Calculated properties

Formula & Case & Functional & Remark & Result \\
\hline
pristine TiN(100) & one impact of a neutral 50 eV Ar atom, normal incidence, impact parameter 1.08 Å to a topmost N and 1.12 Å to Ti at 0.2 Å below the top, T = 0 K & r2SCAN molecular dynamics & one trajectory, not a mean & end-of-run kinetic energy of the non-escaping atoms at t = 370 fs 9.15 eV; net potential energy gained by the end of the 370 fs simulation 14.91 eV; accumulated damping loss E$_{damp}$ to the surrounding solid at the last time step (t = 370 fs) 18.40 eV \\
clean (-111) surface of monoclinic HfO$_{2}$ & one impact of a neutral 25 eV Ar atom, normal incidence (θ = 0°), target point 0.1 Å from the highest Hf atom, passing 1.69 Å from O at top level and 0.10 Å from Hf 0.9 Å beneath the top, slab held at 0 K & r2SCAN molecular dynamics & the total energy wasn't well conserved; one trajectory, not a mean & end-of-run kinetic energy of the non-escaping atoms at t = 543 fs 3.87 eV; net potential energy gained by the end of the 543 fs simulation 4.33 eV; accumulated damping loss E$_{damp}$ to the surrounding solid at the last time step (t = 543 fs) 6.34 eV \\
α-quartz SiO2(0001) with 9.7 geminal silanols per nm², after 6.3 exchanges per nm² of OH for F & one impact of a neutral 50 eV Ar atom, incident along the normal, on a line that passes 0.42 Å from F at the top and 1.70 Å from H 0.1 Å below the top, slab at 0 K & r2SCAN molecular dynamics & the total energy wasn't well conserved; one trajectory, not a mean & end-of-run kinetic energy of the non-escaping atoms at t = 471 fs 8.77 eV; net potential energy gained by the end of the 471 fs simulation 11.16 eV; accumulated damping loss E$_{damp}$ to the surrounding solid at the last time step (t = 471 fs) 30.40 eV \\